DFT results

SnGeSi14 [F-43m], neutral point defect Sn_Si (next to 3 Si and 1 Sn), supercell size: 32 atoms
functional: HSE
mean outward relaxation of the nearest neighbours around the defect: 0.151 Å
max. displacement of host atoms: 0.153 Å

GaTi3Zr3Sb2 [P-62m], neutral point defect Sb_i, 27-atom supercell, elemental reference states
functional: r²SCAN
ΔEf: 3.43 eV

GaAlAg2S4 [I-4]
functional: r²SCAN
average electron effective mass: 0.22 mₑ

Sn2Sc6N [Fm-3m]
functional: GGA-PBEsol
ΔHf: -0.93 eV atom⁻¹

CoPtZn2 [Fm-3m]
functional: GGA-PBEsol
remark: doubtful
density of states within about 0.4 eV of the Fermi energy: 0.707 states/eV per atom

NaKGe2As2, (11-20) slab, approximately 8 Å thick, with In on the outermost Na sites
functional: HSE
calculated smallest valence-to-conduction band gap at the same k-point: 1.020 eV

MnMgC2O6 [R-3], neutral point defect Mg_Mn, supercell size: 40 atoms
functional: r²SCAN
mean outward relaxation of the nearest neighbours around the defect: -0.059 Å
max. displacement of host atoms: 0.063 Å

Nb2TiZnO8 [P2], neutral point defect Va_Nb (4-fold site), supercell size: 24 atoms
functional: WC
net spin magnetisation per cell: 5 μB
max. atomic spin moment ms: 0.999 μB

ZnPd2V [P4/mmm], neutral point defect Pd_Zn, 32-atom supercell, elemental reference states
functional: PET-OMAD-S (machine-learned potential)
ΔEf: 0.41 eV

W2TaHf5C8 [P2/m]
functional: HSE
calculated band gap Eg: 0.00 eV

MnCs2F2Cl4 [I4/mmm], (100) facet, 3.4-Å-thick slab
functional: GGA-PBEsol
net magnetization: 0.33 μB per atom

chalcopyrite SnZnAs2, point defect Au_Zn, 1-in-8 replacement
functional: mBEEF
calculated HOMO-LUMO gap: 0.000 eV